Computed values

We ran r2SCAN+D4 on Bi$_2$OSe$_2$ [P4/nmm, no. 129] and found that its net spin moment is 0.0 Bohr magnetons per atom.

We ran r²SCAN on MgB$_2$C$_2$ [Pmc2$_1$, no. 26] and found that its net spin moment is 0.0 Bohr magnetons per atom.

When MoTeSe [P$\bar{3}$m1, no. 164] is calculated with r2SCAN+D4, the net spin moment is 0.0 Bohr magnetons per atom.

We ran r²SCAN on CsTa2Se4 [P-6m2] and found that its net spin moment is 0.0 Bohr magnetons per atom.

When TiMnFe$_4$Si$_2$ [P4/mmm, no. 123] is calculated with r²SCAN, the net spin moment is 0.0 Bohr magnetons per atom.

We ran HSE06 on Na$_3$BO$_3$ [P6$_3$/m, no. 176] and found that its net spin moment is 0.0 Bohr magnetons per atom.

When BiOTe$_2$ [C2, no. 5] is calculated with r²SCAN, the net spin moment is 0.0 Bohr magnetons per atom.

When Hf$_4$GaC$_2$ [Cmcm, no. 63] is calculated with r²SCAN, the net spin moment is 0.0 Bohr magnetons per atom.

We ran r²SCAN on NaBa$_2$Ca$_2$B$_3$N$_6$ [C2/m, no. 12] and found that its net spin moment is 0.0 Bohr magnetons per atom.

We ran r2SCAN+rVV10 on AgPb$_3$BiTe$_5$ [Cm, no. 8] and found that its net spin moment is 0.0 Bohr magnetons per atom.

When Y$_2$NiCu$_3$ [P2$_1$/m, no. 11] is calculated with PBEsol, the net spin moment is 0.0 Bohr magnetons per atom.

We ran r²SCAN on Ni$_9$Pt [P4/mmm, no. 123] and found that its net spin moment is 0.7 Bohr magnetons per atom.

When FeSi$_{16}$C$_{15}$ [P3m1, no. 156] is calculated with r²SCAN, the net spin moment is 0.0 Bohr magnetons per atom.

We ran r²SCAN on Zr$_2$In$_2$C [P$\bar{3}$m1, no. 164] and found that its net spin moment is 0.0 Bohr magnetons per atom.

We ran r²SCAN on Hf$_7$SnO$_{15}$ [P2$_1$, no. 4] and found that its net spin moment is 0.0 Bohr magnetons per atom.

When BaSr$_2$TiO$_5$ [P4/ncc, no. 130] is calculated with r2SCAN+U, the net spin moment is 0.0 Bohr magnetons per atom.

When CaMg$_3$O$_4$ [Cmmm, no. 65] is calculated with r²SCAN, the net spin moment is 0.0 Bohr magnetons per atom.

We ran r²SCAN on NiSn$_2$ [Fm$\bar{3}$m, no. 225] and found that its net spin moment is 0.0 Bohr magnetons per atom.

We ran r²SCAN on Hf$_2$NbSb$_2$ [I4/mmm, no. 139] and found that its net spin moment is 0.0 Bohr magnetons per atom.

We ran HSE06 on rhombohedral BaTiO3 [R3m] and found that its net spin moment is 0.0 Bohr magnetons per atom.

We ran r²SCAN on RbCu$_2$PaS$_4$ [Cmcm, no. 63] and found that its net spin moment is 0.0 Bohr magnetons per atom.

When BeB$_{12}$H$_{12}$ [C2/c, no. 15] is calculated with r²SCAN, the net spin moment is 0.0 Bohr magnetons per atom.

When Ti$_3$CO$_3$ [P2$_1$/m, no. 11] is calculated with r²SCAN, the net spin moment is 0.0 Bohr magnetons per atom.

When Mn$_8$Si$_2$B$_3$ [Pmmn, no. 59] is calculated with r²SCAN (remark: the magnetic order is undecided), the net spin moment is 0.0 Bohr magnetons per atom.

We ran r²SCAN on BaSiP$_2$ [I$\bar{4}$2d, no. 122] and found that its net spin moment is 0.0 Bohr magnetons per atom.

When Li2HfN2 [P63/mmc] is calculated with r²SCAN, the net spin moment is 0.0 Bohr magnetons per atom.

When InTi4N5 [P-31m] is calculated with r²SCAN, the net spin moment is 0.0 Bohr magnetons per atom.

We ran HSE06+D3 on BiTi$_6$S$_{13}$Cl [R$\bar{3}$, no. 148] and found that its net spin moment is 0.0 Bohr magnetons per atom.

We ran PBEsol on Zr$_7$C$_6$ [R$\bar{3}$, no. 148] and found that its net spin moment is 0.0 Bohr magnetons per atom.

We ran r²SCAN on Mn$_{10}$Zn$_2$C$_5$ [C2/m, no. 12] and found that its net spin moment is 1.5 Bohr magnetons per atom.

We ran PBEsol on LaNi$_4$ [R$\bar{3}$m, no. 166] (remark: the magnetic order is undecided) and found that its net spin moment is 0.2 Bohr magnetons per atom.

We ran r2SCAN+rVV10 on InGa$_3$Te$_4$ [Pm, no. 6] and found that its net spin moment is 0.0 Bohr magnetons per atom.